DFT results

When a single silver adatom on a bare InP(110) surface is calculated with transition-state theory on rev-vdW-DF2 with r²SCAN+rVV10's prefactor (remark: the same calculation in r2SCAN+rVV10 missed its lab check on barriers), the rate per path of hopping in the second easiest direction (25 °C) is 0.042 s⁻¹, the rate per path of hopping in the second easiest direction (100 °C) is 22 s⁻¹, the rate per path of hopping in the second easiest direction (250 °C) is 27000 s⁻¹ and the rate per path of hopping in the second easiest direction (400 °C) is 1.4e+06 s⁻¹.
When the gas-phase ligand exchange Rh(Me-amd)(CO)2 + SiH2Cl2 → RhCl(CO)2 + SiH2ClN(C(CH3)(NCH3))(CH3) (Me-amd: N,N'-dimethylacetamidinate) is calculated with PBE0-D3(BJ)//ωB97X-D3(BJ) (remark: not checked against measurements), the reaction enthalpy at 298 K is 55.6 kJ/mol.
We ran DFT-HSE06 on H in an interstitial position next to a vanadium dopant on a Si site in 4H-SiC (4H polytype, charge -2, spin 1, on the quasi-cubic site of Si, about Cs symmetry, nucleus: Si with 4 C at 1.83 to 1.90 Å, 3.16 Å from the atom with the most spin, mean of 3 alike) (remark: the isotropic part lacks core polarization) and found that its principal ²⁹Si hyperfine value (smallest in size) is -13.7 MHz, its principal ²⁹Si hyperfine value (middle in size) is -13.9 MHz and its principal ²⁹Si hyperfine value (largest in size) is -15.8 MHz.
We ran DFT-r2SCAN on cleavage on the (100) plane of TiAl3 (space group I4/mmm) (D022 structure, cut between atomic planes 1.91 Å apart, with Ti and Al outermost on both sides) (remark: r2SCAN probably overstates the clean faces' magnetism) and found that its rigid separation energy (at a rigid opening of 1.05 Å) is 2.128 J/m², its rigid separation energy (at a rigid opening of 1.4 Å) is 2.811 J/m², its rigid separation energy (at a rigid opening of 1.9 Å) is 3.422 J/m², its rigid separation energy (at a rigid opening of 2.6 Å) is 3.769 J/m², its rigid separation energy (at a rigid opening of 3.6 Å) is 3.917 J/m² and its rigid separation energy (rigidly separated, far apart) is 3.970 J/m².
We ran r²SCAN+rVV10//rev-vdW-DF2 on Ir(hfac)(CO)2 adsorbed on Ir(211) precovered with 5.5 H per nm² (1.82 nm² cell, hfac: hexafluoroacetylacetonate) (remark: the same calculation in rev-vdW-DF2 missed its lab check on clean surfaces) and found that its adsorption energy (negative if bound) is -3.72 eV.
When a single Bi adatom on a free monolayer of MoS2, with one top S in 16 missing (without surface reaction) is calculated with DFT-PBEsol (remark: the same calculation in r2SCAN+rVV10 missed its lab check), the binding energy against the free atom (positive if bound) is 3.41 eV.
When Zn-Zr co-doped wurtzite GaN with 8.33% Zn and 8.33% Zr on the cation sites ((0001)-oriented film at -2% biaxial strain, single Ga₄₀Zn₄Zr₄N₄₈ special quasirandom structure, lowest unconstrained polarization-switching path found for 48 formula units) is calculated with DFT (LDA) (remark: not checked against measurements), the switching barrier is 115.9 meV per formula unit.
We ran DD-PBE0 on a-Ga-Zn-O (Ga:Zn = 1:1) containing an Cl_i defect (remark: a learned potential made the glass; not checked against measurements; a lower hop is often missed; one hop doesn't show how mobile it is) and found that its standard deviation over sites of the lowest single-hop barrier (charge -1, Cl moves to another place) is 0.68 eV.
We ran r²SCAN+rVV10 on a shorted capacitor of tetragonal (P4mm) BaTiO3 (001) between Cr(001) electrodes (17 cation planes thick, ending in BaO, bcc Cr strained to fit the film, started as one domain, polarity named as it started) (remark: not checked against measurements; the film split into two opposed domains, so its polarization and field are only means) and found that its out-of-plane strain in the film's middle (relative to the bulk at the same in-plane lattice) is -0.8 %.
We ran DFT-HSE06 on Mg in an interstitial position in zinc-blende CdTe (chemical potentials referenced to the elemental phases) (remark: a lower state may be missing; not checked against measurements) and found that its formation energy with Fermi level in mid gap is -0.18 eV, its most stable charge with Fermi level in mid gap is 2 e and its formation energy with Fermi level at valence band top (charge +2) is -1.75 eV.
When Al(Me-amd)I adsorbed on Al-terminated NiAl(100) (Me-amd: N,N'-dimethylacetamidinate) is calculated with rev-vdW-DF2 (remark: some starts fell apart, so it may be short-lived), the work function change on adsorption (one adsorbate per 1.0 nm²) is 0.11 eV and the highest harmonic wavenumber of the adsorbate is 3005 cm-1.
We ran r²SCAN on HSE06 geometries on a Cr dopant on a Ti site in anatase (TiO₂) (charge +2, spin 1, about Cs symmetry, nucleus: O with 3 Ti at 1.92 to 1.99 Å, 4.35 Å from the atom with the most spin, mean of 2 alike) (remark: a lower, rearranged state exists; the ground state is unsure) and found that its quadrupole coupling eQVzz/h of ¹⁷O is -0.95 MHz and its net spin on the atom (in its Voronoi cell) is 0.035 electrons.